When the Pb_Ga defect in YPt4GaAl2 (#166) (site fraction 1/4) is calculated with DFT-HSE06, the D(E) averaged from about 0.4 eV below to about 0.4 eV above EF is 0.205 states/eV per atom.
When Mg2CuGaS4 (#121) is calculated with DFT-HSE06, the calculated widest gap in the density of states around EF is 2.978 eV and the calculated energy separation between the highest filled and lowest empty states is 2.978 eV.
We ran DFT-r2SCAN on Ta2Pd (Fmmm) and found that its lattice parameter a is 3.642 Å, its b is 4.290 Å and its c is 12.86 Å.
We ran DFT-r2SCAN on the V_Ga (q = 0) defect (site 1 of 2) in ScGa3Al2N6 (#115) (supercell size: 48 atoms, reference: pure elements) (remark: doubtful: the cell, or its vacuum, may be too small for this result) and found that its formation energy E_f is 6.79 eV.
We ran DFT-r2SCAN on a neutral Sn vacancy (10-fold site) in MgYSn2 (I-42m) (32-atom cell) and found that its average outward displacement of the defect's nearest neighbors is 0.002 Å and its largest displacement of a host atom is 0.144 Å.
We ran r2SCAN+SOC on Pd3Se2 (#155) and found that its D(E) averaged from about 0.4 eV below to about 0.4 eV above EF is 0.373 states/eV per atom.
When the Cd_In defect in InBiTe2 (#160) (site fraction 1/7) is calculated with DFT-HSE06, the calculated energy separation between the highest filled and lowest empty states is 0.000 eV.
When Sc2Co3CuAu3 (Cm) is calculated with MACE-MPA-0 (machine-learned potential), the volume is 15.4 Å^3/atom.
We ran DFT-PBEsol on a 2D sheet of Pt3NiO8 (#166) (1L nanosheet) (remark: doubtful: it includes the strain energy of another functional's geometry) and found that its E_form is -0.57 eV per atom.
When the N_O defect (site 1 of 2) in Ba2SrO3 (#70) (site fraction 1/12) is calculated with DFT-PBEsol (remark: doubtful: differences from other cells or methods may come from unequal k-meshes, smearings or other settings), the largest on-site spin moment is 0.775 μ_B.
When Ga4AlN2P3 (#160) is calculated with PET-OMAD-S (machine-learned potential), the lowest optical-branch frequency at the BZ center (negative for an imaginary mode) is 57.25 1/cm.
When the (110) facet of V2Pd3 (#139) (3.8-Å-thick slab) is calculated with DFT-PBEsol, the WF is 4.61 eV.
When Al substituting for Si in Ti5Si2Bi (Fmmm) (1 in 8) is calculated with DFT-r2SCAN, the lattice parameter a is 9.436 Å, the b is 9.451 Å, the c is 12.22 Å, the average of the 9 shortest interatomic distances from the doping site is 2.643 Å and the ΔV/V (per-atom volumes) is 0.735 %.
We ran r2SCAN+SOC on InAl2NP2 (#119) and found that its E_form is -0.59 eV per atom.
We ran optB88-vdW on the (110) facet of chalcopyrite ZnSiSb2 (10.7-Å-thick slab) and found that its E_vac − E_VBM is 4.76 eV.
We ran DFT-r2SCAN on a neutral Pt vacancy in La8RuIrPt2 (P2/m) (24-atom cell) and found that its average outward displacement of the defect's nearest neighbors is -0.010 Å and its largest displacement of a host atom is 0.131 Å.
We ran DFT-HSE06 on a slab model of the (110) surface of MgPtIn (approximately 11 Å thick, with Cd on the outermost In sites) and found that its D(E) averaged from about 0.2 eV below to about 0.2 eV above EF is 0.379 states/eV per atom.
We ran r2SCAN+rVV10 on a 2D sheet of NiPSe3 (#12) (1L nanosheet) (remark: not the ground state) and found that its average nearest-neighbor distance is 2.272 Å, its vertical height h between the lowest and highest atoms is 3.195 Å and its lattice parameter a is 6.141 Å.
When the Zr_Y defect in YCoGe (#129) (site fraction 1/8) is calculated with DFT-HSE06, the D(E) averaged from about 0.4 eV below to about 0.4 eV above EF is 0.361 states/eV per atom.
We ran DFT-HSE06 on the Ag_Pt defect in ScRh2PtB (#10) (site fraction 1/6) and found that its D(E) averaged from about 0.4 eV below to about 0.4 eV above EF is 0.225 states/eV per atom.
We ran DFT-HSE06 on a slab model of the (001) surface of Nb3WMo2 (~14 Å thick ({110} of the parent cubic lattice)) and found that its WF is 4.67 eV.
We ran MACE-MPA-0 (machine-learned potential) on CeHg3 (#194) and found that its G_VRH is 15.61 GPa, its aggregate Young's modulus Y (VRH) is 41.83 GPa, its elastic stiffness c11 is 62.48 GPa, its elastic stiffness c12 is 32.06 GPa, its elastic stiffness c13 is 31.23 GPa and its elastic stiffness c33 is 81.05 GPa.
When Nb substituting for Zr in Zr2CoZn (P4/mmm) (1 in 16) is calculated with DFT-PBEsol, the substitution energy is 0.69 eV.
When Co2PtAl3 (P4/mmm) is calculated with DFT-r2SCAN, the D(E) averaged from about 0.2 eV below to about 0.2 eV above EF is 0.284 states/eV per atom.